Computed values

ZrSiTe (space group P4/nmm) | r2SCAN+D4 | highest plasma frequency of any direction: 4.19 eV | resistivity times mean free path: 30.3 10⁻¹⁶ Ω m² | resistivity times mean free path, along the best axis: 21.8 10⁻¹⁶ Ω m² | resistivity times mean free path, along the worst axis: 137.7 10⁻¹⁶ Ω m²
SrCdS2 (space group Pnma) | HSE06 | theoretical least direct gap: 2.69 eV